Simulation summary

Q: What does rVV10 give for a neutral Se vacancy (site 3 of 5) in Hf4SnSe10 [C2/m] (30-atom cell, from the pure elements)?
A: The defect formation enthalpy ΔH_f is 2.31 eV.

Task: estimate the r2SCAN meta-GGA result for an O atom occupying a S lattice site in tetragonal Cu3AsS4 (sublattice concentration 1/16).
Answer: substitution energy -0.58 eV

Task: estimate the r2SCAN+D3(BJ)-ATM result for a neutral H interstitial in Ti2Si3C5 [Imm2] (50-atom cell, from the pure elements).
Answer: defect formation enthalpy ΔH_f 0.59 eV

Q: What does optB86b-vdW give for a Pb atom occupying a Ge lattice site in orthorhombic CuGeO3 (sublattice concentration 1/8) (remark: not the ground state)?
A: The total spin magnetic moment of the cell is 4 μB and the largest on-site spin moment is 0.556 μB.

Task: estimate the r2SCAN meta-GGA result for a Mo atom occupying a Bi lattice site in Al1 Bi1 Ca2 O6 [P2_1/c, No. 14] (sublattice concentration 1/4).
Answer: cell parameter a 5.430 Å, b 5.553 Å, c-axis length 9.416 Å, mean distance between the dopant and its 6 nearest neighbours 1.932 Å and relative change in mean atomic volume -0.625 %

Q: What does HISS give for ordered Mg0.5Cd0.25Zn0.25Se [I-42m, No. 121]?
A: The computed bandgap energy is 3.07 eV.

Q: What does r2SCAN meta-GGA give for Au2 Co4 Mn2 N1 [I4/mmm, No. 139]?
A: The magnetic moment per atom is 1.40 Bohr magnetons per atom.

Task: estimate the PET-OMAD-S (machine-learned potential) result for Nb1 P3 Ta2 [R32, No. 155].
Answer: C44 184.1 GPa, Poisson's ratio ν_H in the Hill approximation 0.261, speed of sound (longitudinal, polycrystalline) 5.851 km/s, isotropic aggregate V_S 3.330 km/s and θ_D from the mean sound velocity 442.2 K

Q: What does PET-OMat-S (machine-learned potential) give for ordered Sr0.75Ca0.25S [Cmmm, No. 65]?
A: The volume is 26.8 Å3/atom.

Q: What does PBEsol+DMFT give for Ir1 Mo1 O5 [Amm2, No. 38]?
A: The maximum long-time d-shell magnetic moment in the paramagnetic phase is 0.089 μB and the maximum instantaneous local moment of a d shell is 1.582 μB.

Task: estimate the r2SCAN meta-GGA result for the (100) surface of C1 Ge1 Si2 [Fmm2, No. 42] (t_film = 7.0 Å).
Answer: ionisation energy 5.12 eV

Q: What does GGA-PBEsol give for In3GaAl4As8 [Pm]?
A: The hole conductivity effective mass (directional harmonic mean) is 0.118 mₑ.

Q: What does DFT-LDA give for CrSi4P4 [P1]?
A: The electronic density of states near the Fermi level (within about 0.4 eV) is 0.222 states/eV per atom, the spin polarization near the Fermi level is -86.18 % and the largest on-site spin moment is 2.136 μB.

Q: What does GGA-PBEsol give for a neutral Cr-on-Si antisite defect in Cr3 Nb2 Si1 [R-3m, No. 166] (24-atom simulation cell)?
A: The electronic density of states near the Fermi level (within about 0.4 eV) is 0.792 states/eV per atom.

Q: What does GGA-PBEsol give for the (11-20) surface of InAl3As3Sb [P3m1] (10.4 Å film)?
A: The computed direct band gap is 1.210 eV.

Task: estimate the r2SCAN meta-GGA result for Al3 As6 Ga1 In2 [P1, No. 1].
Answer: cell parameter a 4.106 Å, b 8.222 Å and c-axis length 9.200 Å

Task: estimate the HSE06 hybrid DFT result for neutral interstitial Cu in ordered CdSn0.5Ge0.5As2 [I-42m, No. 121] (32-atom simulation cell, with respect to the elemental phases) (remark: doubtful: it includes the strain energy of another functional's geometry).
Answer: defect formation enthalpy ΔH_f 0.73 eV

Task: estimate the DFT-LDA result for a neutral Nb interstitial in Nb3Ni5Sb5 [C2] (26-atom cell, from the pure elements) (remark: doubtful: it includes the strain energy of another functional's geometry).
Answer: defect formation enthalpy ΔH_f 0.67 eV

Q: What does N12-SX give for a two-dimensional (2D) nanosheet of S8 Sn3 Ti1 [P2/m, No. 10] (1L)?
A: The computed direct band gap is 1.974 eV.

Q: What does r2SCAN meta-GGA give for Cr5 Mg1 Se8 [F-43m, No. 216]?
A: The mass per unit volume is 5.025 g/cc, the average nearest-neighbor distance is 2.519 Å, the cell parameter a is 10.66 Å and the mean interatomic distance between selenium and its 4 nearest neighbouring atoms is 2.542 Å.

Q: What does r2SCAN meta-GGA give for the (110) surface of Cr4 Ni1 V5 [P4/mmm, No. 123] (t_film = 6.1 Å)?
A: The surface formation energy is 3.07 J/m².

Task: estimate the optB86b-vdW result for the (100) surface of In1 Pt2 Pu2 [P4/mbm, No. 127] (t_film = 3.8 Å) (remark: not the ground state; doubtful: it includes the strain energy of another functional's geometry).
Answer: surface formation energy 1.53 J/m²

Task: estimate the r2SCAN meta-GGA result for a neutral F-site vacancy in Cd1 Cs2 F6 Ni1 [Fm-3m, No. 225] (30-atom simulation cell) (remark: not the ground state).
Answer: average outward relaxation of the first-neighbor shell around the defect 0.010 Å and largest displacement of a host atom 0.093 Å

Task: estimate the HSE12s result for ordered AlP0.8Sb0.2 [Cm, No. 8].
Answer: computed bandgap energy 1.22 eV